* V_O + N near the interface of a-SiO2 on a-InGaZnO4 (model 2), 0.5 Å into the a-SiO2 from interface 2: hybrid DFT (HSE06) (remark: one site in one model; this method missed its lab check) isotropic N-14 hyperfine coupling constant of the atom with the largest spin density, charge state 0 34.4 MHz
* Si-O bond breaking (Ga silicate cluster: Si(OH)3-OGa(OH)2(H2O), attacking species: H2O, solvent: water), competing associative path, not the lowest found, 3 extra explicit waters, pure water: r2SCAN-D4/SMD//B3LYP-D4 (remark: this method missed its lab check; the metal has fewer neighbors than in many solids, so may react far more easily than its film; the metal may hold too few waters; forms with a further bridge, which can be much lower, were left out) overall free-energy barrier ΔG‡ (25 °C, largest climb from the reactants or any earlier minimum) 71.8 kJ/mol
* MoF2* → MoF* + F* on Mo(321): rev-vdW-DF2 (remark: this method puts whole depositions too far uphill) energy of reaction with all species adsorbed separately -0.66 eV
* Si(111), with one H on each top Si atom, Cl atom (in ClF, which has no bond to the surface; bonded to F) of reacted ClF3 (split into ClF (with no bond to the surface) and 2 × F (on Si)), coverage 0.87 per nm²: PBEsol ΔSCF on r2SCAN+rVV10 geometries (remark: not checked against measurements; other products may be lower; less sure, as electrons probably drifted into a level that the hole pulls down; a charge-transfer final state, so the main line may lie higher) Cl 2p3/2 CLS relative to Cl coordinated to 3 F in an isolated ClF3 molecule -8.35 eV
* D513 Ni2Al3(11-20) / 7 atomic planes of N-terminated rock-salt TiN(111) / D513 Ni2Al3(11-20) junction, lowest layer named first, shared in-plane supercell holding 3:14:3 surface cells, peak strain 4.1%, angle between close-packed rows across the lower interface 17°, across the upper 17°: LDA + Landauer transport (remark: the same calculation in r2SCAN missed its lab check on sharp joins of pure metals; an idealized interface; its magnetic state is unsure; a lower structure may exist) resistance–area product (RA) 5.77 fΩ m², average reflection probability R 77.1 %, Landauer–Büttiker conductance per unit area 0.1337 ×10¹⁵ S/m²
* gaseous Bi(OMe)2⁻, singlet, anion of: dimethoxobismuth: ωB97X-D3(BJ) Bi–O interatomic distance (central atom to ligand) 2.140 Å, bond angle ∠(O–Bi–O) 93 degrees
* bare TiN(100), reaction [C2H3O2]* + Zr(NMe2)4 → NMe2* + [C2H3O2]Zr(NMe2)3* (Zr(NMe2)4 = tetrakis(dimethylamido)zirconium) at a full inhibitor layer of acetic acid (bound by AcOH → C2H3O2* + ½ H2; 5.6 per nm²), 1.78 nm² cell: r2SCAN+rVV10 (remark: an unconfirmed saddle) Bader partial charge on the reacting Ti atom in the transition-state structure 1.98 e, Bader partial charge on the reacting O atom in the transition-state structure -1.29 e, Bader partial charge on the reacting Zr atom in the transition-state structure 2.44 e, Bader partial charge on the reacting N atom in the transition-state structure -1.20 e
* rupture of the Si–O linkage of SiF3-OSiH3 (a molecular model of SiO2) in water on attack by HO2⁻ (whose O–O linkage stays intact), microsolvated by 3 extra waters, 1 mol/L etchant, associative route: ωB97M-V/C-PCM//B3LYP-D4 (remark: this method missed its lab check; the change with temperature is unreliable) log10 of the reaction rate per bond in 1/s from the Eyring equation at 80 °C with 1 M etchant 2.6
* isolated neutral Ba–Os diatomic system, lowest electronic state found, interaction energy divided by the bare nuclear Coulomb repulsion: scalar-relativistic r2SCAN (remark: not checked against measurements) screening function φ(0.4 Å) 0.0579, screening function φ(0.45 Å) 0.0453, screening function φ(0.5 Å) 0.0363, screening function φ(0.6 Å) 0.0241, screening function φ(0.7 Å) 0.0161, screening function φ(0.8 Å) 0.0110
* B substituted at the W position in non-crystalline WN, sample mean, one value per site: PBEsol on r2SCAN geometries (remark: not checked against measurements; a learned potential made the glass) substitutional formation energy referenced to bulk B and bulk W 0.66 eV
* bare Au(111), ordered monolayer of the phosphonic acid C8H19O3P (R-PO(OH)2 → RPO3H* + ½ H2, R = octyl): r2SCAN+rVV10 on rev-vdW-DF2 geometries (remark: this kind of calculation missed its lab check; without the herringbone reconstruction) surface coverage that minimizes the energy per molecule (out of 3.43, 3.92 and 4.58) 4.58 molecules/nm²
* SiI2 on the Si-terminated (021) facet of TiSi2 in the C49 structure (axis convention a < c < b): rev-vdW-DF2 (remark: an adsorbate has partly split; some starts fell apart, so it may be short-lived) shortest I–Si bond length between adsorbate and surface 2.65 Å, shortest I–Ti bond length between adsorbate and surface 2.98 Å, shortest Si_ads–Si_surf distance 2.34 Å, shortest Si–Ti bond length between adsorbate and surface 2.50 Å, longest iodine-silicon bond length in the adsorbate 3.00 Å
* hydroxylated m-ZrO2(-111) with 4.5 × 10¹⁴ bridging OH/cm², reaction O-[C4H12NSi]* + MoO2Cl2 → O-MoOCl2(O[C4H12NSi])* at a full inhibitor layer of bis(dimethylamino)dimethylsilane (bound by SiMe2(NMe2)2 + H* → SiC4H12N* + C2H7N; 2.3 per nm²), 1.33 nm² surface unit cell, gas-phase pressure of 10 Pa: transition-state theory on optB88-vdW//r2SCAN+rVV10 (remark: not checked against measurements; from a constrained structure, not a true saddle; the product can fall back, so it assumes a further step that takes 1 s; the reference layer relaxed to a lower form; the top may be a constrained point on the way into the layer; with estimated vibrations) log10 of the net rate per site in s⁻¹ at 250 °C, for this reaction in the absence of competing ones -17.1, log10 of the net rate per site in s⁻¹ at 400 °C, for this reaction in the absence of competing ones -16.3, log10 of the net rate per site in s⁻¹ at 550 °C, for this reaction in the absence of competing ones -16.0
* gas-phase dissociative electron attachment e⁻ + AlMe2(Me-amd) → AlMe(Me-amd) + CH3⁻, Me-amd: N,N'-dimethylacetamidinato: B2GP-PLYP-D3(BJ)//ωB97X-D3(BJ) (remark: not checked against measurements) minimum energy thermochemically required for the reaction at 0 K 3.64 eV
* gas-phase dissociative ionization e⁻ + AlMeF2 → AlMeF + F⁺ + 2 e⁻: CCSD(T)//ωB97X-D3(BJ) (remark: not checked against measurements) minimum energy thermochemically required for the reaction at 0 K 24.19 eV
* monoclinic HfO2 [P21/c], Al on Hf's site next to a vacancy of O, charge +2, spin 1/2, on the O site with 3 Hf at a mean 2.08 Å, about C1 symmetry, nucleus: Hf with 7 O at 2.03 to 2.25 Å, 4.69 Å from the atom with the most spin: hybrid DFT (HSE06) (remark: the isotropic part lacks core polarization) ¹⁷⁷Hf principal hyperfine coupling constant (smallest in magnitude) 2.28 MHz, intermediate-magnitude principal value of the ¹⁷⁷Hf hyperfine tensor 2.30 MHz, largest-magnitude principal value of the ¹⁷⁷Hf hyperfine tensor 5.27 MHz
* zinc blende GaN with Mg on 33.3% of the cation sites and Ta on 16.7% of the cation sites, stress-free, one quasi-random Ga24Mg16Ta8N48 cell: DFT (LDA) (remark: not checked against measurements) E − Ewz 57.8 meV per formula unit
* a single Au adatom at a B step (with a triangular microfacet) of Cu(111): RPBE E_step − E_terrace (adatom at the lower step edge) -0.442 eV
* substitutional F at the O site in a-InGaZnO with In:Ga:Zn = 1:3:2, originally fourfold-coordinated O site, 1.84 Å to Ga, 1.98 Å to Zn, 2.01 Å to Ga, 2.16 Å to Zn: DD-PBE0 (remark: a learned potential made the glass; not checked against measurements; one site in one model) charge-state transition level (+/-) under the CBM -0.08 eV
* aqueous cleavage of the B-O bond of [B(OH)2F-OSiH3]⁻ (a cluster model of borosilicate glass) by water (helped by H3PO4), 1 M etchant, +3 explicit H2O, dissociative route: PBE0-D3(BJ)/SMD//B3LYP-D4 (remark: this method missed its lab check) overall free-energy barrier ΔG‡ (25 °C, largest climb from the reactants or any earlier minimum) 32.9 kJ/mol, log10 of the reaction rate per bond in 1/s from the Eyring equation at 25 °C with 1 M etchant 7.0
* isolated neutral Ni–Pt diatomic system, lowest-energy state found, zero impact parameter, as a function of c.m. collision energy: scalar-relativistic Hartree-Fock (remark: not checked against measurements) minimum internuclear distance at a collision energy of 300 eV 0.870 Å, minimum internuclear distance at a collision energy of 1000 eV 0.654 Å, minimum internuclear distance at a collision energy of 3000 eV 0.4802 Å
* bare Pt(111) surface, one impact of a neutral 6.8 eV Xe atom, 45° off normal, 0 K slab, initial line of flight 1.63 and 1.95 Å from two outermost-layer Pt atoms: r2SCAN molecular dynamics (remark: not checked against measurements; one trajectory, not a mean) final translational energy E_f of scattered Xe 3.76 eV, scattered Xe energy normalized to its incident energy 55.3 %, angle of reflection θr of Xe relative to the normal 53 degrees, total scattering angle of reflected Xe with respect to the incident beam direction 82 degrees
* methyl-terminated amorphous SiO2 with residual OH (2.8 Si-CH3 and 1.4 OH per nm²), a model of SiOCH, reaction Ru(tmm)(CO)3 → Ru(tmm)(CO)2* + CO (Ru(tmm)(CO)3 = tricarbonyl(trimethylenemethane)ruthenium) at a full inhibitor layer of 1,3-dimethylimidazol-2-ylidene (bound by IMe + H* → C5H9N2*; 0.7 per nm²), 1.45 nm² surface unit cell, gas-phase pressure of 10 Pa: transition-state theory on rev-vdW-DF2//r2SCAN+rVV10 (remark: not checked against measurements; an unconfirmed saddle; one patch of a glass that a learned potential made; the slab may have a lower form; with estimated vibrations) activation energy for reaction out of the adsorbed state from the Arrhenius equation at 250 °C 1.62 eV, base-10 logarithm of the unimolecular rate constant from the adsorbed state in s⁻¹ at 250 °C -2.5, lg(k_rev/s⁻¹), T = 250 °C 9.5, lg of the reactive collision probability at the surface at 250 °C -16.6
* BH2Br* → BH2* + Br* on W(110): RPBE//rev-vdW-DF2 (remark: not checked against measurements) energy of reaction with all species adsorbed separately -0.87 eV
* diamond (carbon), N_C-O_C associate, lowest-energy configuration for each charge state: DD-r2SCAN charge-state -1 relaxation volume, Fermi level pinned to the valence band edge 4.4 Å³, relaxation volume for q = -1, EF at the CBM 3.5 Å³, lowest (most negative or least positive) strain derivative of the formation energy among defect orientations, (001) biaxial tension, charge state -1, Fermi level at the valence band maximum -320 meV/%, upper bound over defect orientations of the formation energy change per unit tensile biaxial strain in the (001) plane, charge -1, Fermi level at VBM -47 meV/%, strain sensitivity of the defect formation energy under [110] uniaxial tensile stress, signed minimum over orientations (q = -1, Fermi level at VBM) -164 meV/%, upper limit over orientations of the formation energy vs. tensile strain slope, uniaxial stress along [110], charge -1, Fermi energy at the valence band edge 118 meV/%
* clean RuAl(110), C atom (in C10H9Co2O4; bonded to 2 C and 2 Co) of reacted dicobalt hexacarbonyl tert-butylacetylene (split into C10H9Co2O4 (on Al and Ru), 2 × CO (on Ru) and H (on Ru)), areal coverage of 1.00 per square nanometer: r2SCAN+rVV10 (remark: other products may be lower) length of the shortest carbon–carbon bond 1.36 Å, longest C–C bond length 1.50 Å, shortest C–Co bond length 1.99 Å, max. C-Co bond distance 2.00 Å, vertical offset Δz from the highest non-H atom of the pre-adsorption surface 2.8 Å
* β-Si3N4(0001) with 6.0 OH/nm² and 6.0 NH/nm², tricarbonyl(trimethylenemethane)ruthenium adsorbed on a full inhibitor layer of (dimethylamino)trimethylsilane (bound by SiMe3(NMe2) + H* → SiC3H9* + C2H7N; 2.0 per nm²), supercell area of 1.50 nm²: r2SCAN+rVV10 (remark: the slab has a lower form) minimum interatomic distance between C of the adsorbed molecule and H of the inhibitor layer 2.78 Å, height of the precursor's Ru relative to the undisturbed layer's topmost non-H atom 3.4 Å, net molecular charge in the adsorbed state (Bader partitioning) 0.00 e
* surface-bound OH on IrSi (011) in the b < a < c axis setting, Si-terminated: RPBE//rev-vdW-DF2 (remark: the same calculation in rev-vdW-DF2 missed its lab check) formation energy relative to H2O(g) and H2(g) -0.97 eV
* bare Rh(111), Cl atom (bonded to Ti, and to 2 Rh of the surface; one of 2 alike) of intact adsorbed TiCl4, coverage 1.01 per nm²: r2SCAN on r2SCAN+rVV10 geometries ground-state Bader charge of Cl -0.54 e, atoms-in-molecules (AIM) charge on Cl with the core vacancy present and its charge counted -0.05 e, Bader electron gain ΔN of the adsorbate in response to core ionization (overestimates the transferred charge) 0.62
* clean α-Al2O3(0001) surface, ordered monolayer of the carboxylic acid C13H23F3O2 (R-COOH → RCOO* + H*, R = 12,12,12-trifluorododecyl, H* on a surface anion), 3.41 molecules/nm², 2 per cell: r2SCAN+rVV10 on rev-vdW-DF2 geometries (remark: not checked against measurements) SAM formation energy per molecule vs the unfunctionalized surface and gas-phase precursor (negative if exothermic) -3.40 eV
* gas-phase dissociative ionization e⁻ + Rh(EtCp)(CO)2 → Rh(CO)2⁺ + EtCp + 2 e⁻: ωB97M-V//ωB97X-D3(BJ) (remark: not checked against measurements; a ground state's spin is unsure) minimum energy thermochemically required for the reaction at 0 K 11.39 eV
* amorphous InGaZnO4 of low density (4.75 g/cm³), O atom (bonded to 2 Ga and 1 Zn; 3.62 Å from the defect) at an O vacancy (charge +2; the missing O was bonded to 2 Ga and 1 Zn; nearest metals Ga at 2.5 Å, Ga at 2.9 Å, Zn at 3.0 Å, Ga at 3.6 Å and In at 3.8 Å): DFT (r2SCAN) (remark: not checked against measurements; a learned potential made the glass; without the cell's charged background, about 0.2 eV higher per unit of positive charge; with the core hole its sign may differ) initial-state chemical shift of the O 1s binding energy from its mean in the defect-free film 0.03 eV, initial-state O 1s core-level shift (CLS) from the same atom's binding energy in the pristine structure 0.36 eV